Calculated properties

Q: What does rev-vdW-DF2 give for the reaction Mo(N(CH3)2)3N* + H* → Mo(N(CH3)2)2N* + HN(CH3)2* on Mo/N-terminated β-Mo2N(001)?
A: The stretched Mo-N bond length in the TS geometry (bond breaking) is 2.35 Å, the forming N-H bond distance at the TS is 1.38 Å, the modulus of the imaginary harmonic frequency of the transition structure on a rigid slab is 1104 cm-1, the net adsorbate charge at the transition state from Bader analysis is -0.77 e and the ZPVE correction to the forward barrier height is 0.05 eV.